| compound | symmetry | case | method | remark | result |
|---|---|---|---|---|---|
| In2Al3As3Bi2 | Imm2 | - | MS2 | doubtful: it includes the strain energy of another functional's geometry | enthalpy of formation -0.18 eV per atom |
| TiSn3Te4S4 | P2/m | - | HSE12 | - | computed electronic band gap 0.00 eV |
| Ba₃Sb₂O₈ | R-3m | +2.4% biaxial strain in the (0001) plane | PET-OMat-S (machine-learned potential) | without LO-TO splitting | ω_max(Γ) 754 cm⁻¹ |
| Al6SbAsTe4 | C2/m | - | BEEF-vdW | - | atomic volume 24.1 Å³/atom |
| CuAl | Pm-3m | - | r²SCAN-L | - | D(E) averaged from about 0.4 eV below to about 0.4 eV above EF 0.324 states/eV per atom |
| MgCo₅ | P-62m | - | PBEsol+DMFT | - | highest long-lived on-site d-electron moment in the paramagnetic (PM) phase 0.725 μB; largest instantaneous d-shell magnetic moment 1.569 μB; quasiparticle mass enhancement 1/Z 2.275 |
| MgCu₄P₂ | P4₂/mnm | - | r²SCAN+D3(BJ) | - | D(E) averaged from about 0.4 eV below to about 0.4 eV above EF 0.144 states/eV per atom |
| ScTaN₂O | Pmc2₁ | - | r2SCAN | - | lowest zone-center optical phonon frequency (negative if imaginary) 101.5 cm⁻¹; average electronic part of the relative permittivity 7.888; long-wavelength refractive index n∞ averaged over polarisation directions 2.808 |
| Mg₂Sc₂Si₂O | I4/mmm | - | SevenNet-l3i5 (machine-learned potential) | - | enthalpy of formation -1.01 eV per atom |
| ordered Ta₁.₅Nb₀.₅CSe₂ | Cm | - | r²SCAN+D3(BJ)+SOC | - | computed electronic band gap 0.00 eV |
| Si₆GeCSn₄ | C2 | +1.2% biaxial strain in the (001) plane | HISS | doubtful | computed minimum vertical band gap 0.419 eV |
| ordered Hg₀.₈Zn₀.₂S₀.₄Se₀.₆ | Imm2 | - | r2SCAN | - | enthalpy of formation -0.37 eV per atom |
| Ga₂Te₃ | I4₁md | +1.5% biaxial strain in the (001) plane | PBEsol | - | atomic volume 35.3 Å³/atom |
| W4SeS3Te4 | Cm | - | SCAN | - | computed electronic band gap 1.12 eV |
| ordered Zr₁.₅Hf₀.₅Cu | P4/mmm | - | PBEsol | - | atomic volume 18.4 Å³/atom |
| CaHOF | R3m | -0.8% biaxial strain in the (0001) plane | r2SCAN | - | computed electronic band gap 5.55 eV |
| SrCuIn₂Ge | I4mm | - | PET-MAD-S 1.6 (machine-learned potential) | - | bulk modulus K 60 GPa |
| Nb₃Au | Pm-3n | - | BEEF-vdW | - | D(E) averaged from about 0.4 eV below to about 0.4 eV above EF 1.202 states/eV per atom |
| InGa₅P₄As₂ | P1 | - | HSE06 | - | enthalpy of formation -0.46 eV per atom |
| SrMgZn₂ | Amm2 | - | MACE-MPA-0 (machine-learned potential) | without LO-TO splitting | ω_max(Γ) 174 cm⁻¹ |
| YPt₃Ga₄ | P4/mmm | - | PET-OMat-S (machine-learned potential) | - | modulus of rigidity (Hill average) 18.45 GPa; polycrystalline Young's modulus (Hill) 52.49 GPa; stiffness matrix element C11 121.5 GPa; stiffness matrix element C12 102.9 GPa; stiffness matrix element C13 108.0 GPa; stiffness matrix element C33 152.0 GPa |
| ordered Mg₀.₅Zn₀.₅Pt₃ | Fm-3m | - | PBEsol | - | modulus of rigidity (Hill average) 89.36 GPa; polycrystalline Young's modulus (Hill) 237.2 GPa; stiffness matrix element C11 306.2 GPa; stiffness matrix element C12 190.7 GPa; stiffness matrix element C44 119.7 GPa; Poisson's ratio νH in the Hill approximation 0.328 |
| AlSnS2 | R-3m | - | optB88-vdW | doubtful: it includes the strain energy of another functional's geometry | enthalpy of formation -1.00 eV per atom |
| ordered Rb₀.₅Cs₀.₅ScSe₂ | P-6m2 | - | r2SCAN | - | computed minimum vertical band gap 2.432 eV |
| FeSi-type PtAl | - | - | r2SCAN | without LO-TO splitting | ω_max(Γ) 341 cm⁻¹ |
| VMn₃ | Pm-3m | - | HSE06 | - | D(E) averaged from about 0.2 eV below to about 0.2 eV above EF 0.657 states/eV per atom; average vF 5.112 10⁵ m/s; stiffness matrix element C11 237.6 GPa; stiffness matrix element C12 294.1 GPa; stiffness matrix element C44 109.5 GPa |
| TaTiPd4Zn2 | Cmmm | - | PBEsol | doubtful: it relaxed to a cell whose proportions differ from the given one's by over 8% | D(E) averaged from about 0.4 eV below to about 0.4 eV above EF 0.713 states/eV per atom; spin polarization near the Fermi level 10.37 %; modulus of rigidity (Hill average) 50.64 GPa; polycrystalline Young's modulus (Hill) 139.6 GPa; maximum phonon frequency at Γ (simulation cell) 246.3 cm⁻¹; largest local spin magnetic moment μ_spin 0.312 μB |
| Pd₂Al₃Sn | Pn-3m | - | PET-OMat-S (machine-learned potential) | - | modulus of rigidity (Hill average) 9.59 GPa; polycrystalline Young's modulus (Hill) 27.89 GPa; maximum phonon frequency at Γ (simulation cell) 241.9 cm⁻¹; energy of mixing ΔE_mix (reference states: PdAl₂ and PdSn₂, both in space group Fm-3m) 22.38 meV per atom; Poisson's ratio νH in the Hill approximation 0.455; longitudinal sound speed in the polycrystalline material 4.394 km/s |
| Pt₄Hg | R-3m | - | r2SCAN | - | computed electronic band gap 0.00 eV |
| ordered In₀.₅Ga₀.₅SeI | Cm | -1.5% biaxial strain in the (010) plane | HSE06+D3(BJ) | - | computed electronic band gap 1.95 eV |
| ZrPbO₄ | I4₁md | - | LDA | - | atomic volume 13.2 Å³/atom |
| FrCsRhF5 | Pmmm | - | HSE06 | - | direction-averaged hole mass mh (harmonic mean) 5.764 mₑ; modulus of rigidity (Hill average) 13.29 GPa; polycrystalline Young's modulus (Hill) 33.65 GPa; maximum phonon frequency at Γ (simulation cell) 523.6 cm⁻¹; Poisson's ratio νH in the Hill approximation 0.266; longitudinal sound speed in the polycrystalline material 2.895 km/s |